Calculated properties

crystal & symmetry & system & theory & remark & result & experimental value \\
\hline
α-GeTe & R3m & (11-20) surface, 12.5 Å film & SCAN & - & E$_{vac}$ − E$_{VBM}$ 4.75 eV & - \\
Sn3Ge4Si3 & Cm & - & DFT-PBEsol & doubtful: it includes the strain energy of another functional's geometry & formation enthalpy 0.09 eV/atom & - \\
tetragonal Ti$_{3}$Nb$_{2}$N$_{5}$ & I4/mmm, No. 139 & - & DFT-PBEsol & - & average DOS within approximately ±0.4 eV of the Fermi level 0.403 states/eV per atom & - \\
orthorhombic CsRb$_{5}$O$_{6}$ & Imm2, No. 44 & - & DFT-PBEsol & - & mean Rb–neighbor distance (6 nearest neighbors) 2.832 Å & - \\
monoclinic Pt$_{3}$Au & C2/c, No. 15 & (001) surface, thickness t = 9.1 Å & DFT-PBEsol & - & calculated E$_{g}$ 0.00 eV & - \\
In2Al2As3N & P3m1 & - & PET-OMat-S (machine-learned potential) & - & atomic volume 22.8 A^3/atom & - \\
monoclinic lithium tetrachlorogallate & C2/m, No. 12 & 2D slab, 3 ML & PBE+D3(BJ) & - & cleavage energy 0.21 J m⁻² & - \\
MgZn2-type ZrRe$_{2}$ & - & neutral rhenium-site vacancy (site 1 of 2), 36-atom supercell & DFT-PBE & - & mean radial shift ⟨Δr⟩ of the defect's first neighbours (negative if inward) -0.058 Å; maximum displacement of a host atom from its unrelaxed position 0.088 Å & - \\
monoclinic Sc$_{2}$InN$_{3}$ & C2/m, No. 12 & carbon at the nitrogen position (site 4 of 4), 8.33% C doping & LAK & - & total magnetic moment per cell 1 Bohr magnetons; largest local spin magnetic moment μ$_{spin}$ 0.274 Bohr magnetons & - \\
Zn2SSe & R3m & - & PBE0@PBE & - & calculated largest spacing between adjacent energy levels near the Fermi level 3.266 eV; calculated HOMO-LUMO gap 3.266 eV & - \\
monoclinic TiGeSi$_{2}$O$_{8}$ & C2, No. 5 & - & DFT-PBEsol & doubtful: the cell and its end members may not have kept one structure & energy relative to the composition-weighted average of GeSiO$_{4}$ and TiSiO$_{4}$ in their C2221 forms 13.04 meV per atom & - \\
trigonal ordered CuIn$_{0.5}$Al$_{0.5}$O$_{2}$ & P$\bar{3}$m1, No. 164 & neutral aluminum antisite on the indium site, 32-atom cell, μ$_{i}$ = μ$_{i}$(pure element) & DFT-PBE & - & formation energy -4.01 eV & - \\
trigonal calcium nitride hydride & P$\bar{3}$m1, No. 164 & (11$\bar{2}$0) surface, thickness t = 10.4 Å & DFT (LDA) & - & E$_{vac}$ − E$_{VBM}$ 2.78 eV & - \\
monoclinic ordered ZnS$_{0.6}$Te$_{0.4}$ & C2, No. 5 & (100) surface, thickness t = 17.8 Å & DFT-PBEsol & - & mean nearest-neighbour (NN) spacing 2.351 Å; film thickness (nucleus to nucleus) 17.79 Å; minimum nearest-neighbour distance 2.148 Å & - \\
trigonal ordered Hg$_{0.5}$Zn$_{0.5}$Se$_{0.5}$Te$_{0.5}$ & P3m1, No. 156 & - & r2SCANh & - & calculated E$_{g}$ 0.57 eV & - \\
tetragonal bismuth oxyselenide & I4/mmm, No. 139 & (100) surface, thickness t = 7.7 Å & PW91 & doubtful: it includes the strain energy of another functional's geometry & surface energy σ 0.42 J m⁻² & - \\
stannic oxide & - & 2D slab & HSE06@PBE & - & CBM depth below vacuum 5.26 eV & - \\
CuPt-ordered In$_{0.5}$Ga$_{0.5}$Sb & R3m, No. 160 & (11$\bar{2}$0) surface, thickness t = 6.8 Å & HSEsol & - & E$_{vac}$ − E$_{VBM}$ 5.04 eV & - \\
ZrTiO4 & - & (100) film, about 8 Å thick, with S for the outermost O & PBE+U & - & CBM depth below vacuum 4.09 eV & - \\
monoclinic Mn$_{2}$IrPt & C2/m, No. 12 & - & DFT (r2SCAN) & not the ground state; doubtful: it includes the strain energy of another functional's geometry & formation enthalpy -0.22 eV/atom & - \\
tetragonal MoNi & P4/nmm, No. 129 & (101) surface, thickness t = 10.9 Å & DFT (r2SCAN) & - & average DOS within approximately ±0.2 eV of the Fermi level 1.150 states/eV per atom & - \\
wurtzite aluminum arsenide & - & (10$\bar{1}$0) surface, thickness t = 3.5 Å & rev-vdW-DF2 & doubtful: it includes the strain energy of another functional's geometry & surface energy σ 0.67 J m⁻² & - \\
monoclinic ordered Hf$_{0.5}$Ti$_{0.5}$NBr$_{0.75}$Cl$_{0.25}$ & Pm, No. 6 & - & PBE+D3(BJ) & - & calculated E$_{g}$ 1.13 eV & - \\
HfTiO4 & Pmma & (100) surface, 7.8 Å film & WC & doubtful: it includes the strain energy of another functional's geometry & surface energy σ 0.89 J m⁻² & - \\
α-cristobalite-like carbon dioxide & P4$_{1}$2$_{1}$2, No. 92 & (001) surface, thickness t = 4.2 Å & WC & - & CBM depth below vacuum 3.90 eV & - \\
cubic iron & Fm$\bar{3}$m, No. 225 & (001) surface, thickness t = 7.3 Å & PET-OMat-S (machine-learned potential) & - & surface energy σ 2.63 J m⁻² & Fe (Im-3m): mean surface energy 1.95 J/m² \\
Al$_{2}$PbGeI$_{2}$ & - & silicon at the germanium position in a sheet, 1 of 4 replaced & DFT (LDA) & doubtful & E$_{vac}$ − E$_{F}$ 4.29 eV & - \\
orthorhombic ordered Sn$_{0.5}$Ge$_{0.5}$N & Ima2, No. 46 & - & DFT (LDA) & doubtful: it includes the strain energy of another functional's geometry & formation enthalpy -0.18 eV/atom & - \\
CoCu2 & C2/m & (110) surface, 4.7 Å film & DFT-PBEsol & - & surface energy σ 2.29 J m⁻² & - \\
orthorhombic ordered Hf$_{0.25}$Ti$_{0.75}$O$_{2}$ & Cmmm, No. 65 & - & DFT-PBE & - & formation enthalpy -3.15 eV/atom & - \\
hexagonal tantalum diselenide & P6$_{3}$/mmc, No. 194 & 2D slab, 1-layer slab & PBE+D3(BJ) & - & cleavage energy 0.60 J m⁻² & - \\
scheelite hafnium germanate & - & neutral oxygen-site vacancy, 24-atom supercell & HSE06@PBE & - & calculated largest spacing between adjacent energy levels near the Fermi level 4.059 eV; calculated HOMO-LUMO gap 4.059 eV & - \\